Calculations on a Zn atom (neighbours O at 1.84, 1.88 and 1.97 Å; nearest metal In at 3.20 Å; 3.71 Å from the defect) at interstitial H (charge +1; as a hydroxyl; nearest metals In at 2.4 Å, In at 2.5 Å, In at 2.6 Å, In at 2.8 Å and In at 3.3 Å) in amorphous In-Zn oxide (In:Zn = 5:1) with HSE06 ΔSCF on r2SCAN geometries (remark: not checked against measurements; a learned potential made the glass; without the cell's charged background, about 0.2 eV higher per unit of positive charge) yield a Zn 2p core-level shift (CLS) from the mean Zn binding energy in the pristine film of 0.34 eV.
Calculations on chlorine incorporated in place of oxygen in an amorphous In-Zn-O network (In-to-Zn ratio of 1 to 1) (at an O site originally bonded to Zn at 1.96 Å, In at 2.09 Å, In at 2.14 Å, Zn at 2.22 Å, Fermi level at the conduction band minimum, against ½Cl2 and ½O2) with r2SCAN (remark: a learned potential made the glass; not checked against measurements; one site in one model; in a larger cell the conduction band may take its electrons; includes a lasting rearrangement of the glass) yield a ΔE_f (charge -1) of 3.24 eV.